Computed values

Calculations on PCl₃ (P6₃, hexagonal) with SevenNet-l3i5+D3(BJ) (machine-learned potential) (remark: without LO-TO splitting) yield a highest Γ-point phonon frequency of 494 cm^-1.